BiInCs2Br4Cl2 (I4/mmm) | PBE+D3(BJ) (remark: doubtful: it includes the strain energy of another functional's geometry) | mixing enthalpy with respect to Fm-3m Cs2InBiCl6 and Fm-3m Cs2InBiBr6: 1.661 meV/atom
BiInCs2BrCl5 (I4mm) | PBE+D3(BJ) (remark: doubtful: it includes the strain energy of another functional's geometry) | mixing enthalpy with respect to Fm-3m Cs2InBiCl6 and Fm-3m Cs2InBiBr6: 2.864 meV/atom